formula & system & theory & remark & density of electronic states g(E) within roughly 0.2 eV on either side of the Fermi level [states/eV per atom] \\
\hline
TiCo$_2$Si & (110)-oriented film, thickness of about 8 Å, with substitution of the outermost Co by Fe & HSE06 & doubtful & 0.476 \\